DFT results

[r²SCAN] Na2Ga2S3Se (C2): mean electron effective mass = 0.29 m_e
[LDA] Cu₄SiGeS₄Te₂ (Cm) (remark: doubtful: the gap is so narrow that the bands may be inverted): mean electron effective mass = 0.30 m_e